First-principles data

r²SCAN run on SnInIr₂Mg₄ (space group P-6m2) finished: C11 = 181 GPa, C12 = 115 GPa, C13 = 48.4 GPa, C33 = 139 GPa, C44 = 29.3 GPa
r²SCAN run on GaCu₂Y₃ (space group P-3m1) (remark: metallic, and in good metals electrons carry most of the heat) finished: bulk modulus divided by modulus of rigidity = 2.04, longitudinal sound velocity v_L = 4.52 km/s, speed of sound (transverse waves) = 2.46 km/s, average sound velocity = 2.74 km/s, Debye temperature (Θ_D) = 293 K, glass limit of κ_lat = 0.68 W/(m·K)
r²SCAN run on Au3In2Sn2 (space group C2/m) finished: ε′(633 nm) = -16, imaginary part of the dielectric function at 633 nm = 26
r2SCAN+U run on MnCuNa₂O₄ (space group P2/m) finished: electron effective mass m_e* along the b direction = 1.2 m_e, electron effective mass at 2° from [101] = 3.4 m_e, electron effective mass at 3° from [10−1] = 43 m_e
r²SCAN run on LaHfNbN3 (space group P21/m) finished: C11 = 457 GPa, C12 = 116 GPa, C13 = 128 GPa, C22 = 359 GPa, C23 = 148 GPa, C33 = 400 GPa
r²SCAN run on SnCuTi (space group P6₃/mmc) finished: number of electrons in occupied 3d states per Ti atom = 3.0, DOS-weighted average of E − E_F over occupied Ti 3d states = -1.71 eV, number of electrons in occupied 3d states per Cu atom = 9.7, DOS-weighted average of E − E_F over occupied Cu 3d states = -3.75 eV, number of electrons in occupied 5s states per Sn atom = 1.4, DOS-weighted average of E − E_F over occupied Sn 5s states = -8.56 eV
r²SCAN run on SnRhPtO₆ (space group P4₂nm), Mössbauer signal from 119Sn nuclei finished: isomer shift (IS) at the Sn site relative to CaSnO₃ or SnO₂ = 0.20 mm/s, Mössbauer quadrupole splitting of tin = -0.67 mm/s, zz component of the Sn electric-field-gradient tensor in its principal axis system = 7.87 ×10²¹ V/m², electric field gradient asymmetry η at the tin nucleus = 0.37
r²SCAN run on ZnFe₆P₄ (space group Amm2) finished: formation energy from the elements = -0.25 eV per atom
r2SCAN+rVV10 shifted to the HSE06 gap run on AsPoBr (space group P3m1) finished: n_o(589 nm) = 5.49, n_c(589 nm) = 4.79
r2SCAN+rVV10 run on BiHgAs (space group R3m) finished: mean Bader basin volume V_Bader of Hg = 32.2 Å3, mean Bader basin volume V_Bader of Bi = 30.1 Å3, mean Bader basin volume V_Bader of As = 26.0 Å3
r²SCAN run on Pd₂Mg₃Si (space group C2/m) finished: shortest Pd–Si distance = 2.42 Å, shortest Mg–Pd distance = 2.69 Å
r²SCAN run on SnInPd₄La₂ (space group P-3m1) finished: number of electrons in occupied 5s states per In atom = 1.2, DOS-weighted average of E − E_F over occupied In 5s states = -5.98 eV, number of electrons in occupied 5p states per In atom = 2.0, DOS-weighted average of E − E_F over occupied In 5p states = -2.60 eV, number of electrons in occupied 5s states per Sn atom = 1.4, DOS-weighted average of E − E_F over occupied Sn 5s states = -7.79 eV
r²SCAN run on ZnAu₂Sc₃ (space group P4/mmm) finished: bare plasma frequency ω_pl = 4.76 eV, root-mean-square Fermi velocity = 5.17 ×10⁵ m/s, electrical resistivity times electron MFP = 11.7 ×10⁻¹⁶ Ω m², smallest intraband plasma frequency = 4.45 eV, maximum plasma frequency = 4.91 eV, electrical resistivity times electron mean free path (ρ·λ) for transport along the best axis = 11.0 ×10⁻¹⁶ Ω m²
r²SCAN run on AlAu₃Pd₃ (space group Cmmm) finished: Fermi-level density of states = 0.27 per eV per atom
r²SCAN run on AcMg6In2 (space group P4/mmm) finished: Ac 6d projected DOS at the Fermi level (states/eV per Ac atom) = 0.75, Ac 5f projected DOS at the Fermi level (states/eV per Ac atom) = 0.089, In 5s projected DOS at the Fermi level (states/eV per In atom) = 0.060, In 5p projected DOS at the Fermi level (states/eV per In atom) = 0.34
r²SCAN run on RhNi₃La₂Si₄ (space group P-4m2) finished: number of electrons in occupied 5d states per La atom = 2.4, DOS-weighted average of E − E_F over occupied La 5d states = -2.93 eV, number of electrons in occupied 4f states per La atom = 0.2, DOS-weighted average of E − E_F over occupied La 4f states = -2.07 eV, number of electrons in occupied 3d states per Ni atom = 8.8, DOS-weighted average of E − E_F over occupied Ni 3d states = -2.30 eV